First-principles data

Sr2SnTe3Se [No. 40] | DFT-PBEsol (remark: doubtful) | hole effective mass mh* harmonically averaged over directions: 0.428 mₑ
Rh4As4SO3 [No. 8] | HISS (remark: doubtful) | hole effective mass mh* harmonically averaged over directions: 1.192 mₑ
Mg2Pb4Se5Te [No. 156] | DFT-r2SCAN | hole effective mass mh* harmonically averaged over directions: 0.798 mₑ
B4PAsSb2 [No. 38] | DFT-r2SCAN | hole effective mass mh* harmonically averaged over directions: 0.220 mₑ
BaPtS6 [No. 2] | vdW-DF-cx (remark: doubtful) | hole effective mass mh* harmonically averaged over directions: 1.177 mₑ
SrPbAlNbO6 [No. 216] | DFT-PBEsol (remark: doubtful) | hole effective mass mh* harmonically averaged over directions: 0.932 mₑ
Mg4ZrSnO8 [No. 10] | DFT-r2SCAN (remark: doubtful) | hole effective mass mh* harmonically averaged over directions: 2.546 mₑ
SrCaMgAsP [Cmc21] | GLLB-SC | hole effective mass mh* harmonically averaged over directions: 0.455 mₑ
Pb3S2Br2 [C2/m] | mBEEF | hole effective mass mh* harmonically averaged over directions: 0.433 mₑ
CuAu-ordered copper gallium disulfide | DFT (LDA) | hole effective mass mh* harmonically averaged over directions: 0.324 mₑ [measured: CuGaS2 (phase not stated): hole mass 0.69 m_e (average)]
chalcopyrite zinc germanium dinitride | DFT-PBEsol | hole effective mass mh* harmonically averaged over directions: 0.406 mₑ | Hill shear modulus: 97.70 GPa | modulus of elasticity (Hill average): 248.8 GPa | C11: 260.5 GPa | C12: 138.7 GPa
Ga2AlPAs2 [I-4m2] | r2SCAN+D3(BJ) | hole effective mass mh* harmonically averaged over directions: 0.208 mₑ
Pb6CdSTe6 [No. 160] | DFT (LDA) | hole effective mass mh* harmonically averaged over directions: 0.184 mₑ
RbKSe [No. 62] | mBEEF | hole effective mass mh* harmonically averaged over directions: 1.921 mₑ
BaYBS4 [No. 12] | EV93 | hole effective mass mh* harmonically averaged over directions: 0.891 mₑ
Cd4Br3Cl5 [No. 6] | r2SCAN+D3(BJ) (remark: doubtful) | hole effective mass mh* harmonically averaged over directions: 1.266 mₑ
Ba2SrBr6 [P-62m] | DFT-r2SCAN | hole effective mass mh* harmonically averaged over directions: 1.077 mₑ
Cs3Cu3As2 [R-3m] | r2SCAN+rVV10 | hole effective mass mh* harmonically averaged over directions: 1.015 mₑ
CdZn7Te8 [P3m1] | DFT-PBEsol | hole effective mass mh* harmonically averaged over directions: 0.303 mₑ | Hill shear modulus: 21.82 GPa | modulus of elasticity (Hill average): 56.91 GPa | C11: 78.87 GPa | C12: 35.81 GPa
NaInS2 [No. 5] | DFT-r2SCAN | hole effective mass mh* harmonically averaged over directions: 0.782 mₑ
Pb2CdSTe2 [No. 164] | SCAN | hole effective mass mh* harmonically averaged over directions: 0.655 mₑ
Ag2ZnO2 [No. 72] | DFT-r2SCAN | hole effective mass mh* harmonically averaged over directions: 0.792 mₑ
Sc4Se3SCl4 [No. 42] | rVV10 (remark: doubtful) | hole effective mass mh* harmonically averaged over directions: 0.591 mₑ
LiTaTe2 [No. 194] | MS-B86bl | hole effective mass mh* harmonically averaged over directions: 0.935 mₑ
Cs3RbAs4H4 [No. 1] | r2SCAN+D4 | hole effective mass mh* harmonically averaged over directions: 0.564 mₑ | formation energy referenced to the C2/m phases of CsAsH and RbAsH: 3.680 meV atom⁻¹
BeLiVO4 [No. 82] | r2SCAN+D3(BJ) (remark: doubtful) | hole effective mass mh* harmonically averaged over directions: 5.265 mₑ
Be5Se2Te3 [I-4m2] | DFT-r2SCAN | hole effective mass mh* harmonically averaged over directions: 0.341 mₑ
Na2ScPS4 [P2/m] | DFT-PBEsol | hole effective mass mh* harmonically averaged over directions: 0.358 mₑ | Hill shear modulus: 37.73 GPa | modulus of elasticity (Hill average): 92.68 GPa | Poisson's ratio (Hill): 0.228 | longitudinal acoustic velocity (polycrystalline average): 6.254 km s⁻¹
RbIBr2 (rubidium dibromoiodate) [No. 194] | DFT (LDA) | hole effective mass mh* harmonically averaged over directions: 1.572 mₑ | C11: 13.83 GPa | C12: 10.00 GPa | C13: 11.81 GPa | C33: 20.03 GPa
Sr3Ca3GeS8 [No. 166] | r2SCAN+rVV10 | hole effective mass mh* harmonically averaged over directions: 0.594 mₑ
CsRb2KS2 [No. 115] | DFT (LDA) | hole effective mass mh* harmonically averaged over directions: 2.263 mₑ
Zn5S4Te [No. 82] | OFR2 | hole effective mass mh* harmonically averaged over directions: 0.380 mₑ